DFT results

Ru(acac)2(CO)2 adsorbed on Al-terminated RuAl(100), acac: acetylacetonate
functional: optB88-vdW//rev-vdW-DF2
remark: the same calculation in rev-vdW-DF2 missed its lab check on binding energies
harmonic ΔG_ads at 200 °C, 10 Pa: -3.28 eV
harmonic ΔG_ads at 300 °C, 10 Pa: -2.94 eV
harmonic ΔG_ads at 400 °C, 10 Pa: -2.60 eV

cyclo[C(CHCH₃)CHCHCHCH] on the mixed Ni/Si-terminated (010) surface of NiSi (b < a < c setting)
functional: r²SCAN+rVV10//rev-vdW-DF2
remark: the same calculation in rev-vdW-DF2 missed its lab check on binding energies
harmonic ΔG_ads at 200 °C, 10 Pa: -2.14 eV
harmonic ΔG_ads at 300 °C, 10 Pa: -1.82 eV
harmonic ΔG_ads at 400 °C, 10 Pa: -1.50 eV

Pt(CH₃)₂(CO)₂/Pt(111)
functional: optB88-vdW//rev-vdW-DF2
remark: the same calculation in rev-vdW-DF2 missed its lab check on binding energies
harmonic ΔG_ads at 200 °C, 10 Pa: -1.31 eV
harmonic ΔG_ads at 300 °C, 10 Pa: -1.02 eV
harmonic ΔG_ads at 400 °C, 10 Pa: -0.74 eV

CpH adsorbed on Al-terminated Ni2Al3(10-11)
functional: r²SCAN+rVV10//rev-vdW-DF2
remark: the same calculation in rev-vdW-DF2 missed its lab check on binding energies
harmonic ΔG_ads at 200 °C, 10 Pa: -0.77 eV
harmonic ΔG_ads at 300 °C, 10 Pa: -0.49 eV
harmonic ΔG_ads at 400 °C, 10 Pa: -0.21 eV